compound	system	functional	remark	result
clean NiSi(010) (Pnma setting, b the shortest axis)	F atom (bonded to Si of the surface) of reacted SiF2 (split into FSi (on Ni and Si) and F (on Si)), adsorbed at a surface density of 0.89 × 10¹⁴ per cm²	RPBE ΔSCF on r2SCAN+rVV10 geometries	its lab check passed, but had no case like this; the thin slab distorts; the surface is metastable, as it has a lower form; other products may be lower	binding energy Eb of the fluorine 1s level with respect to the Fermi energy after calibration to one experimental line 685.00 eV
Ir(111)-(2×2) with 0.25 ML of O in fcc sites	F atom (bonded to Ir of the surface) of adsorbed atomic F, adsorbed at a surface density of 0.98 × 10¹⁴ per cm²	r2SCAN ΔSCF on r2SCAN+rVV10 geometries	its lab check passed, but had no case like this	binding energy Eb of the fluorine 1s level with respect to the Fermi energy after calibration to one experimental line 681.80 eV
amorphous Si3N4 with 4.3 NH2 and 4.3 NH per nm²	F atom (bonded to Si of the surface; the lower in binding energy of 2 such) of reacted F2 (split into 2 × F (on Si)), coverage 0.86 per nm²	r2SCAN ΔSCF on r2SCAN+rVV10 geometries	its lab check passed, but had no case like this; one small patch, and a learned potential made the glass; the surface is metastable, as it has a lower form; other products may be lower	fluorine 1s ionisation energy referred to the adsorbate-free surface's vacuum level after calibration against a single measured line 689.62 eV
dimerized Si(100) (2×1) with a monolayer of H, one on each dimer atom	F atom (bonded to Si of the surface) of reacted hexafluorobutadiene (split into C4F5 (on Si) and F (on Si)), adsorbed at a surface density of 0.85 × 10¹⁴ per cm²	r2SCAN ΔSCF on r2SCAN+rVV10 geometries	its lab check passed, but had no case like this; other products may be lower	fluorine 1s ionisation energy referred to the adsorbate-free surface's vacuum level after calibration against a single measured line 690.50 eV
hydroxylated monoclinic HfO2(-111), with 2.3 terminal OH and 2.3 bridging OH per nm²	F atom (bonded to S; one of 5 alike) of intact adsorbed SF6, coverage 0.76 per nm²	r2SCAN ΔSCF on r2SCAN+rVV10 geometries	its lab check passed, but had no case like this; less sure, as electrons probably drifted into a level that the hole pulls down	fluorine 1s ionisation energy referred to the adsorbate-free surface's vacuum level after calibration against a single measured line 693.97 eV
bare monoclinic ZrO2(-111)	F atom (bonded to C, and to Zr of the surface) of intact adsorbed hexafluoroacetylacetone (enol), coverage 0.75 per nm²	HSE06 ΔSCF on r2SCAN+rVV10 geometries	its lab check passed, but had no case like this; at best metastable, as a reacted form is lower	fluorine 1s ionisation energy referred to the adsorbate-free surface's vacuum level after calibration against a single measured line 692.78 eV
clean (100) surface of TiN	F atom (bonded to Ti of the surface) of the adsorbed product of the step MoF6 → MoF5* + F*, adsorbed at a surface density of 0.86 × 10¹⁴ per cm²	PBEsol ΔSCF on r2SCAN+rVV10 geometries	its lab check passed, but had no case like this; the program warned about the relaxation's electronic state; may be in another magnetic state; the product may have lower forms	binding energy Eb of the fluorine 1s level with respect to the Fermi energy after calibration to one experimental line 683.60 eV
TiN(001)/a-HfO2/a-SiO2/TiN(001) with 1.7 nm⁻² of excess O	added F atom (bonded to 1 Si at 1.63 Å and 1 Ti at 2.23 Å with an angle of 158°; 2.1 Å into the amorphous SiO2 from the electrode's outer plane) at F on O's site (2.1 Å into the amorphous SiO2 from the electrode's outer plane) in a stack	PBEsol ΔSCF on r2SCAN geometries	atoms' shifts narrowly missed their lab check; one small model of the interface; the oxide's binding energies are probably too high	binding energy of the fluorine 1s core level from the Fermi energy, calibrated using one experimental line 687.34 eV
clean Mo(110)	F atom (bonded to H, and to Mo of the surface) of intact adsorbed HF, adsorbed at a surface density of 0.89 × 10¹⁴ per cm²	PBEsol ΔSCF on r2SCAN+rVV10 geometries	its lab check passed, but had no case like this; at best metastable, as a reacted form is lower	binding energy Eb of the fluorine 1s level with respect to the Fermi energy after calibration to one experimental line 686.04 eV
OH-terminated amorphous Al2O3 (7.2 OH nm⁻²)	F atom (bonded to Cl, and to Al of the surface) of intact adsorbed ClF3, adsorbed at a surface density of 0.90 × 10¹⁴ per cm²	r2SCAN ΔSCF on r2SCAN+rVV10 geometries	its lab check passed, but had no case like this; one small patch, and a learned potential made the glass; the surface is metastable, as it has a lower form; at best metastable, as a reacted form is lower	fluorine 1s ionisation energy referred to the adsorbate-free surface's vacuum level after calibration against a single measured line 689.80 eV
clean Rh(111)	F atom (bonded to Ta, and to Rh of the surface; one of 2 alike) of intact adsorbed TaF5, adsorbed at a surface density of 1.01 × 10¹⁴ per cm²	PBEsol ΔSCF on r2SCAN+rVV10 geometries	its lab check passed, but had no case like this	binding energy Eb of the fluorine 1s level with respect to the Fermi energy after calibration to one experimental line 684.06 eV
amorphous SiO2 with 2.1 OSiMe3 and 2.1 OH per nm²	F atom (in F5Mo; bonded to Mo; one of 5 alike) of reacted MoF6 (split into CH3F5Mo (with CH3 from the slab, with no bond to the surface) and F (on Si)), coverage 0.69 per nm²	PBEsol ΔSCF on r2SCAN+rVV10 geometries	its lab check passed, but had no case like this; one small patch, and a learned potential made the glass; the surface is metastable, as it has a lower form; other products may be lower; less sure, as electrons probably drifted into a level that the hole pulls down	fluorine 1s ionisation energy referred to the adsorbate-free surface's vacuum level after calibration against a single measured line 690.63 eV
gaseous tetrafluorooxotungsten (WOF4)	F atom (bonded to W; one of 4 alike), isolated gas-phase molecule	HSE06 ΔSCF on r2SCAN+rVV10 geometries	its lab check passed, but lacked some of these elements	F 1s core ionization energy (vacuum-level reference, calibrated using one measured peak) 693.15 eV; EB(F 1s) − EB(F 1s, F bonded to H in HF gas) -1.16 eV
clean (10-10) surface of AlN	F atom (in F3Si; bonded to Si, and to Al of the surface) of reacted SiF4 (split into F3Si (on Al and N) and F (on Al)), adsorbed at a surface density of 1.08 × 10¹⁴ per cm²	HSE06 ΔSCF on r2SCAN+rVV10 geometries	its lab check passed, but had no case like this; other products may be lower	fluorine 1s ionisation energy referred to the adsorbate-free surface's vacuum level after calibration against a single measured line 692.85 eV
amorphous SiO2 with an amorphous Al2O3 overlayer	added F atom (bonded to 2 Al at 1.74 to 1.80 Å with an angle of 105°; 1.1 Å into the amorphous Al2O3 from the interface) at an O vacancy with added F (charge -1; 1.1 Å into the amorphous Al2O3 from the interface) in a stack	PBEsol ΔSCF on HSE06 geometries	atoms' shifts narrowly missed their lab check; one small model of the interface; atoms move off their sites	XPS binding energy of F 1s from the valence-band edge of amorphous Al2O3, with single-line calibration to experiment 684.15 eV
bare, unpassivated amorphous InGaZnO4	F atom (bonded to B, and to Zn of the surface) of intact adsorbed BF3, adsorbed at a surface density of 0.86 × 10¹⁴ per cm²	HSE06 ΔSCF on r2SCAN+rVV10 geometries	its lab check passed, but had no case like this; one small patch, and a learned potential made the glass	fluorine 1s ionisation energy referred to the adsorbate-free surface's vacuum level after calibration against a single measured line 691.73 eV